ZrCo2Ag (P3) by DFT (r2SCAN) -> ρ 8.88 g cm⁻³, decomposition energy ΔEd (compound minus competing phases) 43 meV atom⁻¹, cohesive energy Ec 4.65 eV atom⁻¹, density of states at the Fermi level 0.56 per eV per atom